First-principles data

amorphous mixed oxide of indium, gallium and zinc in the atomic proportions 2:1:3, O atom (bonded to 1 In and 2 Zn; 3.28 Å from the defect) at an O vacancy (charge 0; the missing O was bonded to 1 Ga and 3 Zn; nearest metals Ga at 1.6 Å, Zn at 1.7 Å, Zn at 1.9 Å, Zn at 2.4 Å and Zn at 3.4 Å) | HSE06 on r2SCAN geometries (remark: such values missed their lab check; a learned potential made the glass) | electric quadrupole coupling constant C_Q of the O-17 nucleus: 5.98 MHz
amorphous oxide of Ga and Zn in the atomic ratio 1:2, O atom (bonded to 4 Zn at 1.89 to 1.97 Å), undefected host, quenched structure no. 6 | HSE06 on r2SCAN geometries (remark: such values missed their lab check; a learned potential made the glass) | electric quadrupole coupling constant C_Q of the O-17 nucleus: -1.83 MHz
amorphous mixed oxide of indium, gallium and zinc in the atomic proportions 1:4:1, O atom (bonded to 2 Ga and 1 Zn; 3.62 Å from the defect) at interstitial H (charge +1; as a hydroxyl; nearest metals Ga at 2.4 Å, Ga at 2.4 Å, Ga at 2.8 Å, Zn at 3.0 Å and Ga at 3.1 Å) | HSE06 on r2SCAN geometries (remark: such values missed their lab check; a learned potential made the glass) | electric quadrupole coupling constant C_Q of the O-17 nucleus: 5.96 MHz
amorphous oxide of In and Ga in the atomic ratio 3:1, O atom (of a hydroxyl; neighbours In at 2.14 Å (which has 6 O), In at 2.16 Å (5 O); H at 0.991 Å; 0.99 Å from the defect) at interstitial H (charge -1; as a hydroxyl; nearest metals Ga at 2.4 Å, In at 2.4 Å, In at 2.5 Å, In at 2.7 Å and In at 3.5 Å) | HSE06 on r2SCAN geometries (remark: such values missed their lab check; a learned potential made the glass; metals trap two of the electrons, and in HSE06 such forms are almost never as stable as charge +1; includes a lasting rearrangement of the glass; the sign means little, as η is near 1) | electric quadrupole coupling constant C_Q of the O-17 nucleus: 4.63 MHz | asymmetry ηQ of the quadrupole coupling tensor: 0.98
amorphous Ga2O3, O atom (bonded to 3 Ga; 3.81 Å from the defect) at an O vacancy (charge +2; the missing O was bonded to 3 Ga; nearest metals Ga at 1.6 Å, Ga at 2.0 Å, Ga at 2.1 Å, Ga at 3.6 Å and Ga at 3.6 Å) | r2SCAN (remark: such values missed their lab check; a learned potential made the glass; includes a lasting rearrangement of the glass) | electric quadrupole coupling constant C_Q of the O-17 nucleus: 6.68 MHz | asymmetry ηQ of the quadrupole coupling tensor: 0.52
amorphous oxide of In and Ga in the atomic ratio 1:2, O atom (bonded to 1 In and 2 Ga; 3.12 Å from the defect) at an O vacancy holding two H (charge +2; as one H on metal and a hydroxyl; the missing O was bonded to 2 In and 1 Ga; nearest metals Ga at 1.9 Å, In at 2.7 Å, Ga at 3.0 Å, Ga at 3.2 Å and In at 3.4 Å) | HSE06 on r2SCAN geometries (remark: such values missed their lab check; a learned potential made the glass) | electric quadrupole coupling constant C_Q of the O-17 nucleus: 4.40 MHz
amorphous In-Zn oxide (In:Zn = 1:3), O atom (bonded to 1 In and 3 Zn; 3.16 Å from the defect) at an O vacancy (charge 0; the missing O was bonded to 1 In and 3 Zn; nearest metals Zn at 1.6 Å, Zn at 1.8 Å, Zn at 1.8 Å, In at 2.6 Å and Zn at 3.1 Å) | HSE06 on r2SCAN geometries (remark: such values missed their lab check; a learned potential made the glass) | electric quadrupole coupling constant C_Q of the O-17 nucleus: 4.24 MHz
amorphous mixed oxide of indium, gallium and zinc in the atomic proportions 1:2:1, O atom (neighbours Ga at 1.95 Å (which has 4 O), Ga at 1.95 Å (4 O), In at 2.25 Å (5 O), Zn at 2.32 Å (4 O); 1.58 Å from the defect) at an O vacancy (charge +2; the missing O was bonded to 1 In, 1 Ga and 1 Zn; nearest metals Ga at 1.9 Å, Zn at 2.1 Å, In at 3.0 Å, In at 3.1 Å and In at 3.4 Å) | r2SCAN (remark: such values missed their lab check; a learned potential made the glass; the structure isn't a minimum in HSE06; includes a lasting rearrangement of the glass; the sign means little, as η is near 1) | electric quadrupole coupling constant C_Q of the O-17 nucleus: 3.27 MHz | asymmetry ηQ of the quadrupole coupling tensor: 0.96